Calculations on Ga₃YCa₂ (P4/mmm) with PBEsol yield a theoretical band-gap energy of 0.00 eV.